- WC-type tantalum nitride(11-20) slab, film thickness 7.3 Å: PBEsol surface energy 3.47 J/m²
- C1 Ge2 Si1(010) slab (No. 8), film thickness 7.9 Å: r²SCAN (remark: doubtful) density of states within about 0.2 eV of the Fermi level 0.234 states/eV per atom
- Ge1 Si1 W1, film with its surfaces parallel to the (110) planes, thickness ≈ 9 Å: rSCAN work function 4.47 eV
- Sb2Se2Te (R3m), sheet, 3 layers: LDA (remark: doubtful: the gap is so narrow that the bands may be crossed or inverted) theoretical smallest direct gap 0.153 eV
- In1 Sb1 Se1 Te2 (No. 160), neutral antisite tellurium on the indium sublattice, 35-atom host supercell, chemical potentials taken from the elemental phases: SevenNet-0+D3(BJ) (machine-learned potential) defect formation energy 0.74 eV
- beta-tin silicon(001) slab (No. 141), film thickness 9.8 Å: r²SCAN (remark: doubtful) density of states within about 0.2 eV of the Fermi level 0.350 states/eV per atom
- europium monoxide, film with its surfaces parallel to the (110) planes, ca. 9 Å thick, outermost europium exchanged for yttrium: r²SCAN net moment 2.29 μB per atom
- tungsten(111) slab (No. 229), film thickness 7.4 Å: PBE surface energy 3.72 J/m² [experiment: W (Im-3m): mean surface energy 2.9 J/m² (crystal-vapor)]
- Sc3AlGa4O12 (scandium aluminum gallium oxide) (No. 146): SevenNet-l3i5 (machine-learned potential) bulk modulus 188 GPa
- K2MgZnF6 (potassium magnesium zinc fluoride) (No. 225): HSE06 theoretical band gap 8.15 eV
- antimony telluride (No. 166), 2D slab, 3L: PBE+D3(BJ) ionization potential 4.56 eV
- YSc2InN4 (yttrium scandium indium nitride) (No. 119): PET-OMat-S (machine-learned potential) volume 12.8 Å³ per atom
- α-tungsten disilicide(100) slab, film thickness 6.5 Å: PBE surface energy 2.69 J/m²
- molybdenum diphosphide(010) slab (No. 36), film thickness 5.6 Å: PBEsol work function 4.95 eV
- Mo1 S2 Te2 W1 (No. 8), 2D slab, 1L: PBE+D3(BJ) energy of formation -0.41 eV per atom
- Y2PtZn (P4/mmm), (110) surface, 12.6 Å film: PBE theoretical band gap 0.00 eV